First-principles data

Mo(110)/wz-Al$_{0.67}$Sc$_{0.33}$N(0001)/Mo(110) heterostructure under short-circuit conditions, 8 cation planes thick, ordered alloy with zigzag chains of the rarer cation, bcc Mo strained to fit the film, abrupt single-domain model, polarized from bottom to top, with one N vacancy in the layer of cation plane 3 from the bottom, one per 83 Å², neutral cell, planes counted from the interface that the polarization points away from
functional: r²SCAN+rVV10
remark: not checked against measurements
average Bader charge of the cations in cation plane 7: 2.22 e
average Bader charge of the cations in cation plane 8: 2.03 e

MFM capacitor of tetragonal (P4mm) KNbO$_3$ (001) with its Ir-terminated IrAl(001) top and bottom electrodes shorted, NbO$_2$-terminated bottom, KO-terminated top, 16 cation monolayers, CsCl-prototype IrAl electrodes strained to match the film, abrupt single-domain supercell, polarization pointing toward the top electrode, plane 1 at the interface the polarization points away from
functional: r²SCAN+rVV10
remark: not checked against measurements; the electrode is strained by up to 6.1%
average Bader charge of the cations in cation plane 7: 2.85 e
average Bader charge of the cations in cation plane 8: 0.83 e
average Bader charge of the cations in cation plane 9: 2.85 e
average Bader charge of the cations in cation plane 10: 0.83 e
average Bader charge of the cations in cation plane 11: 2.85 e
average Bader charge of the cations in cation plane 12: 0.83 e